First-principles data

According to r²SCAN, Al₃GaSnSb₂Te (Cm) has a mean Ga–neighbor distance (4 nearest neighbors) of 2.690 Å and a mean Al–neighbor distance (4 nearest neighbors) of 2.685 Å. According to PBEsol, CsLiMgS₂ (C2/m) (remark: doubtful) has an orientationally averaged effective hole mass (harmonic average) of 1.278 m_e. According to r²SCAN, GaBAs₂ (R3m) (P = 5 GPa) has a volume per atom of 17.3 Å³/atom. According to rVV10, LaHTeSe (Pm) (remark: doubtful) has an orientationally averaged effective hole mass (harmonic average) of 0.558 m_e. According to r²SCAN+SOC, RbMgAsBrCl₅ (P1) has a ΔH_f of -1.53 eV/atom. According to HSE06, Si₂Ge₃ (R3̄m) has a calculated direct band gap of 1.270 eV. According to PET-MAD-S 1.6 (machine-learned potential), Ag₂In₂Zr₂TeSe₅ (Pm) has a volume per atom of 26.4 Å³/atom. According to r²SCAN, IrSnS (P2₁/c) has a volume per atom of 18.9 Å³/atom. At the SevenNet-l3i5 (machine-learned potential) level, GaIn₄N₅ (I4/m) shows a G_VRH of 89.45 GPa, an isotropic Young's modulus in the Voigt–Reuss–Hill (VRH) scheme of 228.2 GPa, a second-order elastic constant C11 of 276.4 GPa, a second-order elastic constant C12 of 112.0 GPa, a second-order elastic constant C13 of 117.4 GPa and a second-order elastic constant C33 of 277.9 GPa. According to HSE06+D3(BJ), 3R-TaSe2 (R3m) has a D(E) averaged from about 0.4 eV below to about 0.4 eV above E_F of 0.534 states/eV per atom. According to PBEsol, Sr₂MgBi₂ (Cmc2₁) has a ΔH_f of -0.81 eV/atom. At the r²SCAN level, Mg2Zr3O8 (C2/m) (remark: doubtful) shows an electron effective mass m* of 1.33 m_e. At the PBEsol level, In₃AlN₃Sb (Pmm2) shows a volume per atom of 17.8 Å³/atom. At the PBEsol level, Zn2As (P4/nmm) shows a volume per atom of 16.5 Å³/atom. At the HSE06 level, LiAlSn₂O₆ (R3) shows a calculated electronic band gap of 4.27 eV. At the r²SCAN level, InAl₂SbAs₂ (Cm) shows a calculated direct band gap of 1.248 eV.